DFT results

Q: What does scalar-relativistic CCSD(T) give for the Mn + Cs system (two neutral atoms in free space) (ΔE = E_pair − ΣE_atom, lowest electronic state identified) (remark: not checked against measurements)?
A: The interaction energy (0.9 Å apart) is 263.3 eV, the interaction energy (1 Å apart) is 165.9 eV, the interaction energy (1.1 Å apart) is 108.1 eV, the interaction energy (1.2 Å apart) is 72.92 eV, the interaction energy (1.3 Å apart) is 49.06 eV and the interaction energy (1.4 Å apart) is 33.11 eV.

Task: estimate the scalar-relativistic MP2 result for a single gas-phase pair of neutral Al atoms (ΔE = E_pair − ΣE_atom, lowest electronic state identified) (remark: not checked against measurements).
Answer: interaction energy (0.1 Å apart) 12488.3 eV, interaction energy (0.125 Å apart) 8770.0 eV, interaction energy (0.15 Å apart) 6474.0 eV, interaction energy (0.2 Å apart) 3829.9 eV, interaction energy (0.25 Å apart) 2413.7 eV and interaction energy (0.3 Å apart) 1602.1 eV

Task: estimate the scalar-relativistic ωB97M-V result for a single gas-phase pair of neutral Cr atoms (ΔE = E_pair − ΣE_atom, lowest electronic state identified) (remark: not checked against measurements).
Answer: interaction energy (0.2 Å apart) 10714.0 eV, interaction energy (0.25 Å apart) 6566.2 eV, interaction energy (0.3 Å apart) 4198.7 eV, interaction energy (0.35 Å apart) 2814.6 eV, interaction energy (0.4 Å apart) 1976.6 eV and interaction energy (0.45 Å apart) 1441.2 eV

Task: estimate the scalar-relativistic Hartree-Fock result for an isolated pair of neutral N and Pt atoms (lowest electronic state found, relative to the separate atoms) (remark: not checked against measurements).
Answer: interaction energy (0.5 Å apart) 834.0 eV, interaction energy (0.6 Å apart) 458.9 eV and interaction energy (0.7 Å apart) 254.9 eV

Task: estimate the scalar-relativistic LDA result for an isolated pair of neutral Ru and Ag atoms (lowest electronic state found, relative to the separate atoms) (remark: not checked against measurements).
Answer: interaction energy (2.4 Å apart) -2.285 eV

Task: estimate the scalar-relativistic CCSD(T) result for an isolated pair of neutral Tl and Bi atoms (lowest electronic state found, relative to the separate atoms) (remark: not checked against measurements).
Answer: interaction energy (1 Å apart) 445.6 eV and interaction energy (1.1 Å apart) 284.9 eV

Task: estimate the scalar-relativistic Hartree-Fock result for the Zn + Sb system (two neutral atoms in free space) (ΔE = E_pair − ΣE_atom, lowest electronic state identified) (remark: not checked against measurements).
Answer: interaction energy (0.3 Å apart) 9384.5 eV, interaction energy (0.35 Å apart) 6299.5 eV, interaction energy (0.4 Å apart) 4432.6 eV, interaction energy (0.45 Å apart) 3157.9 eV, interaction energy (0.5 Å apart) 2246.2 eV and interaction energy (0.6 Å apart) 1219.5 eV

Q: What does scalar-relativistic ωB97M-V give for an isolated pair of neutral Bi atoms (lowest electronic state found, relative to the separate atoms) (remark: not checked against measurements; lacks spin-orbit coupling, which matters here)?
A: The interaction energy (2 Å apart) is 4.716 eV, the interaction energy (2.2 Å apart) is 0.141 eV, the interaction energy (2.4 Å apart) is -1.636 eV and the interaction energy (2.6 Å apart) is -2.021 eV.